Simulation summary

Calculations on a freestanding (201)-oriented antipolar Pbca HfO2 thin film with a thickness of 8 cation layers (orientation given for a 10.0 × 5.2 × 5.0 Å bulk cell, each surface carrying 3 adsorbed H2O per 74 Å²) with one-shot HSE06 on r2SCAN+rVV10 orbitals and geometries (remark: not checked against measurements; sensitive to the arrangement of H) yield a change in ionisation energy from the bare film (from the bulk band edge, mean of both faces) of 0.68 eV.
With r2SCAN+rVV10, we obtain for an unsupported 8-cation-layer (011) slab cleaved from ferroelectric o-ZrO2 (Pca21) (P ∥ c, F⁻(ads) on the P+ face and substitutional F_O on the P− face, 2 of each per 38 Å² cell) (remark: not checked against measurements; the bare film is only metastable; it may have no barrier to the lower form; only metastable) a change in ionisation energy from the bare film (from the bulk band edge, mean of both faces) of -0.05 eV.
With r2SCAN+rVV10, we obtain for a free-standing (001) film of 6 cation layers cut from tetragonal (P42/nmc) Hf0.5Zr0.5O2 (indexed on a 3.6 × 3.6 × 5.2 Å cell, Hf and Zr in alternate planes, with 1 × (O replaced by NH) on each face per 26 Å² cell) (remark: not checked against measurements; the bare film is only metastable; it may have no barrier to the lower form; sensitive to the arrangement of H; only metastable) a change in ionisation energy from the bare film (from the bulk band edge, mean of both faces) of -1.00 eV.
Calculations on a free-standing (001) film of 6 cation layers cut from θ (C2/m) Al2O3 (indexed on a 11.8 × 2.9 × 5.6 Å cell, 2×1 cell, with 2 × (O replaced by NH) on each face per 34 Å² cell) with r2SCAN+rVV10 (remark: not checked against measurements; sensitive to the arrangement of H) yield a change in ionisation energy from the bare film (from the bulk band edge, mean of both faces) of -3.25 eV.